ZnInGaO4 (R3m), Zr on Ga's site, ordered model, charge +1 by hybrid DFT (HSE06) (remark: its small supercell probably lowers the symmetry) -> on-site force constant of Zr along the softest direction 24.4 eV/Å², intermediate principal value of the onsite force-constant tensor Φ_ii of the zirconium atom 31.9 eV/Å², largest eigenvalue of the on-site force-constant matrix of Zr 32.0 eV/Å²
zinc blende GaP, zirconium substitutional on gallium, net charge +1 e by hybrid DFT (HSE06) (remark: from a small supercell, whose images affect the defect strongly) -> isotropic on-site force constant of Zr 14.3 eV/Å²
3C-SiC (F-43m), zirconium substitutional on carbon, charge state +2, Zr relaxed off-center, resembling an interstitial–vacancy pair by DFT (r2SCAN) -> on-site force constant of Zr along the softest direction 25.3 eV/Å², intermediate principal value of the onsite force-constant tensor Φ_ii of the zirconium atom 37.3 eV/Å², largest eigenvalue of the on-site force-constant matrix of Zr 37.3 eV/Å²
rutile SnO2 (P4_2/mnm), zirconium substitutional on tin, charge-neutral by DFT-PBEsol -> on-site force constant of Zr along the softest direction 14.0 eV/Å², intermediate principal value of the onsite force-constant tensor Φ_ii of the zirconium atom 20.2 eV/Å², largest eigenvalue of the on-site force-constant matrix of Zr 26.2 eV/Å²
MgO (Fm-3m), Zr on Mg's site, charge +2 by DFT-PBEsol -> isotropic on-site force constant of Zr 26.7 eV/Å²
zinc blende BAs, zirconium substitutional on boron, charge state +1, Zr relaxed off-center by hybrid DFT (HSE06) (remark: from a small supercell, whose images affect the defect strongly) -> on-site force constant of Zr along the softest direction 8.0 eV/Å², intermediate principal value of the onsite force-constant tensor Φ_ii of the zirconium atom 26.4 eV/Å², largest eigenvalue of the on-site force-constant matrix of Zr 26.4 eV/Å²